DFT results

surface reaction Si₂Cl₆* → SiCl₂SiCl₃* + Cl* on the (100) face of δ-Ni₂Si (lattice axes ordered b < a < c) with Ni termination and 22.9 preadsorbed Ni per nm², lateral cell area: 1.05 nm² by harmonic transition-state theory on RPBE//rev-vdW-DF2 (remark: the saddle is mainly another motion than the bond's breaking; may be too fast, as any rise to the separated fragments isn't counted) -> log10 of the fraction of gas-phase collisions with the surface that lead to reaction at 300 °C -11.0
Ru(acac)3* → Ru(acac)2* + acac* on Zn-precovered Ru(0001) (15.7 Zn/nm²), 1.59 nm² cell, acac: acetylacetonate by harmonic transition-state theory on RPBE//rev-vdW-DF2 (remark: DFT didn't follow the whole path; may be too fast, as any rise to the separated fragments isn't counted) -> log10 of the fraction of gas-phase collisions with the surface that lead to reaction at 300 °C -33.6
reaction Co(tmeda)Cl2* → CoCl2* + tmeda* on Co/Si-terminated CoSi(100) precovered with 14.1 Si per nm², 1.56 nm² cell, tmeda: tetramethylethylenediamine by harmonic transition-state theory on r2SCAN+rVV10//rev-vdW-DF2 (remark: the same calculation in rev-vdW-DF2 missed its lab check on clean surfaces' barriers; the surface itself rearranges; a lower path, on which other bonds change too, may exist; only an estimate, as no saddle converged; the slab's lower magnetic state isn't used; may be too fast, as any rise to the separated fragments isn't counted; further bonds break past the saddle) -> log10 of the fraction of gas-phase collisions with the surface that lead to reaction at 300 °C -3.7
N₂H₄* dissociation to NH₂NH* and H* on the Rh(211) surface at a Cp precoverage of 1.7 nm⁻², lateral cell area: 1.78 nm² by harmonic transition-state theory on rev-vdW-DF2 (remark: this method missed its lab check on clean surfaces' barriers; the search may have missed a lower arrangement of the layer; any barrier to entering the layer is left out) -> log10 of the reactive uptake coefficient at 300 °C, excluding site blocking by the layer 0.0
reaction Ni(iPr-amd)2* → Ni(CH3CH(CH3)NC(CH2)NCH(CH3)CH3)(iPr-amd)* + H* on Ni/Si-terminated NiSi(111) precovered with 1.3 N(CH3)2 per nm², 1.54 nm² cell, iPr-amd: N,N'-diisopropylacetamidinate by harmonic transition-state theory on optB88-vdW//rev-vdW-DF2 (remark: the same calculation in rev-vdW-DF2 missed its lab check on clean surfaces' barriers; may be too fast, as any rise to the separated fragments isn't counted) -> log10 of the reactive uptake coefficient at 300 °C, excluding site blocking by the layer 0.0
the reaction H2O* → OH* + H* on Ir(211) precovered with 1.6 (MeCp) per nm², 1.82 nm² cell by harmonic transition-state theory on rev-vdW-DF2 (remark: this method missed its lab check on clean surfaces' barriers; any barrier to entering the layer is left out) -> log10 of the reactive uptake coefficient at 300 °C, excluding site blocking by the layer -1.2
the reaction SiHCl3* → SiCl3* + H* on Si-terminated tetragonal MoSi2(112) precovered with 8.1 CO per nm², 1.24 nm² cell by harmonic transition-state theory on rev-vdW-DF2 (remark: this method missed its lab check on clean surfaces' barriers; the layer has a lower arrangement that the search missed; the surface itself rearranges; counts from the reactant's rearranged layer; the top may be too high, as its layer is in a higher form than the reactant's; may include a further rebuilding of the surface; any barrier to entering the layer is left out; only an estimate, as no saddle converged; may be too fast, as any rise to the separated fragments isn't counted) -> log10 of the reactive uptake coefficient at 300 °C, excluding site blocking by the layer -6.4
dissociation of adsorbed SiCl₄ into adsorbed SiCl₃ and adsorbed Cl on the Si-terminated (011) surface of MnP-type RhSi (b < a < c setting) precovered with 10.1 F per nm², lateral cell area: 1.58 nm² by harmonic transition-state theory on RPBE//rev-vdW-DF2 (remark: the layer has a lower arrangement that the search missed; the saddle has no imaginary mode on a rigid slab; the surface itself rearranges; counts from the reactant's rearranged layer; the top may be too high, as its layer is in a higher form than the reactant's; may include a further rebuilding of the surface; the saddle is mainly another motion than the bond's breaking; may be too fast, as any rise to the separated fragments isn't counted) -> log10 of the reactive uptake coefficient at 300 °C, excluding site blocking by the layer -30.3
dissociation of adsorbed Si₂Cl₆ into adsorbed SiCl₂SiCl₃ and Cl on the I-covered, Si-terminated NbSi₂(10-12) surface (5.2 I nm⁻²), lateral cell area: 1.53 nm² by harmonic transition-state theory on RPBE//rev-vdW-DF2 (remark: DFT didn't follow the whole path; may be too fast, as any rise to the separated fragments isn't counted) -> log10 of the reactive uptake coefficient at 300 °C, excluding site blocking by the layer -26.9
reaction Al(CH3)2Cl* → Al(CH3)2* + Cl* on Al-terminated γ-TiAl(110) precovered with 7.3 Br per nm², lateral cell area: 1.37 nm² by harmonic transition-state theory on r2SCAN+rVV10//rev-vdW-DF2 (remark: the same calculation in rev-vdW-DF2 missed its lab check on clean surfaces' barriers; the layer has a lower arrangement that the search missed; the surface itself rearranges; may include a further rebuilding of the surface; any barrier to entering the layer is left out; the slab's lower magnetic state isn't used; may be too fast, as any rise to the separated fragments isn't counted) -> log10 of the reactive uptake coefficient at 300 °C, excluding site blocking by the layer -0.3
MoOCl₃* → MoCl₃* + O* on Mo(110) precovered with 10.7 NH/nm², lateral cell area: 1.12 nm² by harmonic transition-state theory on RPBE//rev-vdW-DF2 (remark: the layer rearranges into a higher form than its reference, and a lower one may exist; may be too fast, as any rise to the separated fragments isn't counted; further bonds break past the saddle) -> log10 of the reactive uptake coefficient at 300 °C, excluding site blocking by the layer -13.3
dissociation of adsorbed Al(CH₃CH(CH₂)CH₃)2(Cp) into Al(CH₃CH(CH₂)CH₃)(Cp) and CH₃CH(CH₂)CH₃, both adsorbed, on Al-terminated NiAl(100) by harmonic transition-state theory on rev-vdW-DF2 (remark: this method missed its lab check on barriers) -> log10 of the fraction of gas-phase collisions with the surface that lead to reaction at 300 °C 0.0
surface reaction Si₂Cl₆* → SiCl₂SiCl₃* + Cl* on silicon-terminated NiSi₂(111) precovered with 5.2 CH₂CHCH₂/nm², lateral cell area: 1.15 nm² by harmonic transition-state theory on RPBE//rev-vdW-DF2 (remark: the layer has a lower arrangement that the search missed; the surface itself rearranges; the search may have missed a lower arrangement of the layer; the barrier may be too low, as DFT didn't follow the whole path; may be too fast, as any rise to the separated fragments isn't counted) -> log10 of the reactive uptake coefficient at 300 °C, excluding site blocking by the layer -36.9
the reaction CO2* → CO* + O* on Al/Co-terminated CoAl(110) precovered with 6.6 CO per nm², 0.91 nm² cell by harmonic transition-state theory on rev-vdW-DF2 (remark: this method missed its lab check on clean surfaces' barriers; the layer rearranges into a higher form than its reference, and a lower one may exist; any barrier to entering the layer is left out) -> log10 of the reactive uptake coefficient at 300 °C, excluding site blocking by the layer -0.3
reaction TiCpCl3* → TiCl3* + (Cp)* on Si-terminated C54-TiSi2(111) precovered with 3.7 N(CH3)2 per nm², lateral cell area: 1.36 nm² by harmonic transition-state theory on RPBE//rev-vdW-DF2 (remark: the surface itself rearranges; the layer rearranges into a higher form than its reference, and a lower one may exist; a lower path may have been missed; only an estimate, as no saddle converged; may be too fast, as any rise to the separated fragments isn't counted) -> log10 of the reactive uptake coefficient at 300 °C, excluding site blocking by the layer -41.3
reaction Ru(acac)2(CO)2* → Ru(acac)(CO)2* + acac* on Al-terminated RuAl(100) precovered with 2.5 CH3 per nm², 1.61 nm² cell, acac: acetylacetonate by harmonic transition-state theory on r2SCAN+rVV10//rev-vdW-DF2 (remark: the same calculation in rev-vdW-DF2 missed its lab check on clean surfaces' barriers; any barrier to entering the layer is left out; may be too fast, as any rise to the separated fragments isn't counted) -> log10 of the reactive uptake coefficient at 300 °C, excluding site blocking by the layer 0.0
Si₃H₈* splitting into SiH₃SiH₂* and SiH₃* on the (112) facet of tetragonal WSi₂, Si-terminated, with 6.4 Br per nm² preadsorbed, lateral cell area: 1.24 nm² by harmonic transition-state theory on optB88-vdW//rev-vdW-DF2 (remark: the same calculation in rev-vdW-DF2 missed its lab check on clean surfaces' barriers; the layer has a lower arrangement that the search missed; the surface itself rearranges; the layer rearranges into a higher form than its reference, and a lower one may exist; DFT didn't follow the whole path) -> log10 of the reactive uptake coefficient at 300 °C, excluding site blocking by the layer -16.6
dissociation of adsorbed MoCl₅ into adsorbed MoCl₄ and Cl on the H-covered, Si-terminated Mo₃Si(110) surface (14.8 H nm⁻²), lateral cell area: 1.35 nm² by harmonic transition-state theory on rev-vdW-DF2 (remark: this method missed its lab check on clean surfaces' barriers; the layer rearranges into a higher form than its reference, and a lower one may exist; a lower path, on which other bonds change too, may exist; any barrier to entering the layer is left out; may be too fast, as any rise to the separated fragments isn't counted) -> log10 of the reactive uptake coefficient at 300 °C, excluding site blocking by the layer 0.0
elementary step AlI₃* → AlI₂* + I* on RhAl(110) (Al/Rh termination) precovered with 4.9 I nm⁻², lateral cell area: 1.01 nm² by harmonic transition-state theory on r2SCAN+rVV10//rev-vdW-DF2 (remark: the same calculation in rev-vdW-DF2 missed its lab check on clean surfaces' barriers; the barrier may be too high, as the path starts above the reactants' lowest state; any barrier to entering the layer is left out; no saddle, and the path may rise further; may be too fast, as any rise to the separated fragments isn't counted) -> log10 of the reactive uptake coefficient at 300 °C, excluding site blocking by the layer -2.6